Crystal  System  Method  Remark  net Ni atom uptake per ALD cycle at 100 °C [atoms/nm²]  net Si atom uptake per ALD cycle at 100 °C [atoms/nm²]  net Ni atom uptake per ALD cycle at 200 °C [atoms/nm²]  net Si atom uptake per ALD cycle at 200 °C [atoms/nm²]  net Ni atom uptake per ALD cycle at 400 °C [atoms/nm²]  net Si atom uptake per ALD cycle at 400 °C [atoms/nm²]
thermal ALD of NiSi on Ni/Si-terminated NiSi(010) (axes b < a < c) from NiCp2, then SiH4  doses: 10 Pa for 2 s then 100 Pa for 10 s, with 5 s purges  a mean-field microkinetic model on RPBE//rev-vdW-DF2 (worse than guessing on published processes)  this model missed its lab check; may include a sideways shift of the top layer, which this method favours; growth from the precursor alone may be false; the model has no sink for the precursor's carbon, so any that stays limits growth; no growth of NiSi; that may be false, as this functional puts deposition too far uphill  0.00  0.0064  0.0078  0.016  0.022  0.045